With HSE06, we obtain for YOBr (C2/m) a computed energy gap of 5.56 eV.
With HSE06, we obtain for Ba2LuNbO6 (Fm-3m) a computed energy gap of 4.54 eV.